Computed values

formula, symmetry, system, theory, remark, result
wurtzite CdSe, -, "Mn substitutional on Cd, with the pure elements as reservoirs", HSE, a hybrid suits this metal reservoir poorly; not checked against measurements, formation energy with Fermi level in mid gap -1.15 eV; most stable charge with Fermi level in mid gap 0.00 e; formation energy with Fermi level at valence band top (charge 0) -1.15 eV
hydroxyl-terminated α-Al2O3(0001) at a bridging OH coverage of 15.3 nm⁻², -, "C atom (bonded to 3 H and N; one of 6 alike) of intact adsorbed In(NMe2)3, coverage 0.73 per nm²", HSE06 ΔSCF on r²SCAN+rVV10 geometries, "its lab check passed, but had no case like this", "core-level C 1s binding energy (from the vacuum level of the adsorbate-free surface, calibrated to one measured line) 289.98 eV"
unpassivated clean AlN(10-10) surface, -, "reaction GaCl3(g) → GaCl2* + Cl* (dissociative adsorption; GaCl2 goes to the N atom and Cl to the Al atom) at two top atoms that face each other across a trough (bare Al and bare N), 1.23 nm² cell", RPBE//r²SCAN+rVV10, not checked against measurements, adsorption energy before reaction (negative if bound) -2.44 eV
β-Si3N4, -, "As substitutional on Si, charge -3, As relaxed off the site, like an interstitial beside a vacancy, no free-carrier scattering, 1e20 defects/cm³, averaged over directions", r²SCAN + T-matrix and Boltzmann transport, this method missed its lab check on dopants that give free carriers; the defect's scattering is probably a little low; this method makes the pure crystal's conductivity far too high; a defect's relative effect may be much too large, reduction of the lattice thermal conductivity at 300 K 69 %
Ag occupying the Al site at the (211) twin boundary in θ-CuAl2, -, 1.36 solute atoms per nm², LAK + Landauer transport, the same calculation in r2SCAN missed its lab check on pure metals' clean boundaries; may include another fault beside the boundary; may not be converged, specific resistance added to the clean boundary's 0.117 fΩ m²; specific resistance 1.07 fΩ m²; mean electron reflection probability 49.8 %; Landauer conductance per area 0.4678 ×10¹⁵ S/m²
hydrogenated amorphous SiC with 42 atomic percent hydrogen (simulated as Si40C44H60), -, "reaction Si-C + H2S → Si-SH + H-C of one molecule with one Si-C bond, at one 1.9 Å bond picked for a low transition state, with the attacked Si bonded to 4 C, and the leaving C to 4 Si at angles of 86°, 121° and 122° to the bond", r²SCAN+rVV10, this method missed its lab check on reaction energies; the glass is a bond-switching model, "free energy of reaction (each gas at 1 bar, 25 °C) 1.87 eV; free energy of reaction (each gas at 1 bar, 400 °C) 2.52 eV; free energy of reaction (each gas at 1 bar, 900 °C) 3.33 eV"
amorphous Ga-Zn mixed oxide with a molar Ga-to-Zn ratio of 1:2, -, "O atom (bonded to 3 Ga; 3.76 Å from the defect) at interstitial H (charge +1; as a hydroxyl; nearest metals Ga at 2.5 Å, Zn at 2.6 Å, Zn at 2.7 Å, Ga at 2.8 Å and Zn at 3.0 Å)", LAK on r²SCAN geometries, such values missed their lab check; a learned potential made the glass; includes a lasting rearrangement of the glass, quadrupole coupling C_Q of ¹⁷O 4.59 MHz
otherwise H-terminated Si(110), -, "reaction Ge2H5* + H* → GeH2* + GeH4(g) (elimination from an adsorbed fragment; the group's GeH3 leaves with the other site's H, and its Ge atom bonds to that site) at two bonded surface atoms (Si-Ge2H5 and Si-H), 1.25 nm² cell", HSE06-D3(BJ)//r²SCAN+rVV10 with a CCSD(T) cluster correction, not checked against measurements, "reaction energy (to the separated products) 1.98 eV; reaction energy (to the adsorbed products, before desorption) 1.78 eV; desorption energy of the gaseous product 0.20 eV"
bixbyite Y2O3, -, "Hf substitutional on Y neighboring an Y vacancy defect, charge -1, spin 1/2, on the Y site with 6 O at a mean 2.28 Å and the Y site with 6 O at a mean 2.28 Å, about C1 symmetry, nucleus: O with 4 Y at 2.26 to 2.33 Å, 2.79 Å from the atom with the most spin", DD-PBE0 on HSE06 geometries, this charge is never the stable one, isotropic ¹⁷O hyperfine coupling a -6.21 MHz; axial ¹⁷O hyperfine coupling b (A∥ = a + 2b) -6.80 MHz; quadrupole coupling eQVzz/h of ¹⁷O -1.23 MHz; net spin on the atom (in its Voronoi cell) 0.037 electrons
"HfO2(-111) (monoclinic, clean surface)", -, "band of the antisymmetric Mo-F stretch of F bonded to Hf and Mo (one mode per cell) at the reacting site after the step MoF6 → MoF5* + F*, 1.3 nm² cell", r²SCAN+rVV10, "such values missed their lab check in r2SCAN+rVV10; other bonds also changed, which the equation doesn't show; the product may have lower forms; less sure, as it couples to atoms that were held", harmonic wavenumber 407 cm-1
beta-Ga2O3, C2/m, "N on O's site next to a vacancy of O, on the O site with 4 Ga neighbours at a mean 2.01 Å and the O site with 3 Ga neighbours at a mean 1.87 Å, net spin 1 μB at charge 0 and 0 μB at charge -1, in a metastable form at charge 0", r²SCAN + one-dimensional multiphonon theory with HSE06 coupling, "one charge is never the lowest (negative U); the host also self-traps holes; from an extrapolated curve; other routes probably dominate; near or past the s-wave limit, so it only shows fast capture; such values missed their lab check badly, and real capture can be far faster", direct multiphonon capture cross-section at 300 K (hole capture at charge -1) 3.9e-14 cm²
BN in the cubic F-43m structure with 3.12% of the B atoms replaced by Si (2.7×10²¹ cm⁻³), -, "periodic array of neutral dopants, at the undoped r2SCAN lattice, no spin-orbit coupling", TASK on r²SCAN geometries, the same calculation in HSE06 missed its lab check, calculated change in the band gap (undoped host with as many electrons in jellium) -0.060 eV; optical effective mass (undoped host with as many electrons in jellium) 0.418 m_e; unscreened plasma energy (undoped host with as many electrons in jellium) 2.96 eV
Sn at the Σ9 (114)[1-10] symmetric tilt grain boundary in fcc Rh, -, one solute atom per 1.23 nm², r²SCAN, only its sign was checked against measurements; the host has moments that may be an artifact; the fracture surfaces are metastable, Rice-Wang change in the work of separation per solute atom (negative if embrittling) (solute at its most stable site on either fracture surface) -1.19 eV; change in the work of separation per area (solute at its most stable site on either fracture surface) -0.16 J/m²
gaseous NEt, -, name: ethylnitrene, G0W0@ωB97X-D3(BJ)//ωB97X-D3(BJ), not checked against measurements, "binding energy of occupied level 7 (counted from the highest, with levels of like energy grouped) 14.9 eV; binding energy of occupied level 8 (counted from the highest, with levels of like energy grouped) 15.7 eV; binding energy of occupied level 9 (counted from the highest, with levels of like energy grouped) 16.2 eV; binding energy of occupied level 10 (counted from the highest, with levels of like energy grouped) 16.8 eV; binding energy of occupied level 11 (counted from the highest, with levels of like energy grouped) 19.1 eV; binding energy of occupied level 12 (counted from the highest, with levels of like energy grouped) 20.2 eV"
amorphous In-Ga mixed oxide with a molar In-to-Ga ratio of 2:1, -, "12 O atoms (those within 4 Å of the defect) at an O vacancy (charge +2; the missing O was bonded to 1 In and 2 Ga; nearest metals Ga at 2.1 Å, Ga at 2.2 Å, In at 2.3 Å, Ga at 3.2 Å and In at 3.5 Å)", r²SCAN, "not checked against measurements; a learned potential made the glass; without the cell's charged background, about 0.2 eV higher per unit of positive charge", mean initial-state O 1s binding-energy shift (relative to the same atoms without the defect) 0.38 eV
gaseous Rh(CH3C(O)O)F5, -, -, ωB97M-V//ωB97X-D3(BJ), -, ground-state spin multiplicity 4